Calculated properties

Calculations on the INT3 species formed when water, helped by H3PO4, cleaves the Si-N bond of the silicon nitride cluster model Si(NHSiH3)(NH2)2-NH2 in aqueous solution (3 further explicit waters, etchant at 1 mol/L, associative path; at this point: adduct) with B3LYP-D4/C-PCM yield a distance between the central Si and the leaving N of 1.960 Å, a Si–O bond distance (new bond) of 1.672 Å and a ∠(new ligand–central atom–leaving group) of 92 degrees.
With B3LYP-D4/C-PCM, we obtain for the third transition state in the aqueous cleavage of the Si-N bond of Si(SiH3)2(NH2)-NHSiH3 (a cluster model of silicon-rich nitride) by OH⁻ (3 further explicit waters, etchant at 1 mol/L, associative path; at this point: Si-O forms) a distance between the central Si and the leaving N of 1.769 Å, a modulus of the imaginary frequency ωi of 93 1/cm, a silicon–oxygen separation along the forming bond of 2.707 Å and a forming bond–leaving group bond angle of 175 degrees.
With B3LYP-D4/C-PCM, we obtain for the second transition state in the aqueous cleavage of the Si-N bond of Si(NH2)2(OH)-NHSiH3 (a cluster model of silicon nitride) by acid hydrolysis with H3O⁺ (2 further explicit waters, etchant at 1 mol/L, associative path; at this point: 3 H transfers) a distance between the central Si and the leaving N of 1.734 Å and a modulus of the imaginary frequency ωi of 615 1/cm.
Calculations on the third transition state in the aqueous cleavage of the Si-N bond of SiF3-N(SiH3)2 (a cluster model of silicon nitride) by acid hydrolysis with H3O⁺ (6 further explicit waters, etchant at 1 mol/L, associative path; at this point: H transfer) with B3LYP-D4/C-PCM yield a distance between the central Si and the leaving N of 1.818 Å and a modulus of the imaginary frequency ωi of 1020 1/cm.
With B3LYP-D4/C-PCM, we obtain for the third transition state (TS3) on the pathway in which OH⁻ attacks SiF3-N(CH3)2 (a cluster representing SiCN) in water and cleaves its Si–N bond (3 further explicit waters, etchant at 1 mol/L, associative path; at this point: 2 H transfers) a distance between the central Si and the leaving N of 1.983 Å and a modulus of the imaginary frequency ωi of 866 1/cm.
With B3LYP-D4/C-PCM, we obtain for TS2 for cleavage of the Si–N bond of SiF3–N(SiH3)2 (silicon nitride cluster model) by aqueous HF (4 further explicit waters, etchant at 1 mol/L, associative path; at this point: H transfer) a distance between the central Si and the leaving N of 1.809 Å and a modulus of the imaginary frequency ωi of 837 1/cm.
With B3LYP-D4/C-PCM, we obtain for the first intermediate in the aqueous cleavage of the Si-N bond of Si(NHSiH3)(NH2)2-NH2 (a cluster model of silicon nitride) by H2F3⁻ (3 further explicit waters, etchant at 1 mol/L, associative path; at this point: adduct) a distance between the central Si and the leaving N of 1.758 Å, a Si–F bond distance (new bond) of 1.732 Å and a ∠(new ligand–central atom–leaving group) of 91 degrees.
With B3LYP-D4/C-PCM, we obtain for TS1 of aqueous Si–N scission by HF2⁻ with NH4⁺ in the SiN cluster model Si(NHSiH3)2(NH2)–NHSiH3 (3 further explicit waters, etchant at 1 mol/L, its parts already together, associative path; at this point: Si-F forms) a distance between the central Si and the leaving N of 1.750 Å, a modulus of the imaginary frequency ωi of 114 1/cm, a silicon–fluorine separation along the forming bond of 2.272 Å and a forming bond–leaving group bond angle of 174 degrees.
Calculations on the fourth transition state in the aqueous cleavage of the Si-N bond of Si(OSiH3)2(NH2)-NHSiH3 (a cluster model of silicon oxynitride) by H2F3⁻ (3 further explicit waters, etchant at 1 mol/L, associative path; at this point: Si-N breaks) with B3LYP-D4/C-PCM yield a distance between the central Si and the leaving N of 2.877 Å and a modulus of the imaginary frequency ωi of 81 1/cm.
With B3LYP-D4/C-PCM, we obtain for the fourth transition state in the aqueous cleavage of the Si-N bond of SiF3-NHSi(NH2)3 (a cluster model of silicon nitride) by water (helped by H3PO4) (3 further explicit waters, etchant at 1 mol/L, associative path; at this point: Si-N breaks) a distance between the central Si and the leaving N of 2.353 Å and a modulus of the imaginary frequency ωi of 125 1/cm.
With B3LYP-D4/C-PCM, we obtain for the second transition state in the aqueous cleavage of the Si-N bond of SiH(OH)2-NHSiH3 (a cluster model of silicon nitride) by HO2⁻ (keeping its O-O bond) (3 further explicit waters, etchant at 1 mol/L, associative path; at this point: H transfer) a distance between the central Si and the leaving N of 1.898 Å and a modulus of the imaginary frequency ωi of 983 1/cm.
Calculations on the sixth transition state in the aqueous cleavage of the Si-N bond of Si(NH2)3-N(SiH3)2 (a cluster model of silicon nitride) by water (helped by H3PO4) (3 further explicit waters, etchant at 1 mol/L, associative path; at this point: H transfer) with B3LYP-D4/C-PCM yield a distance between the central Si and the leaving N of 1.915 Å and a modulus of the imaginary frequency ωi of 1046 1/cm.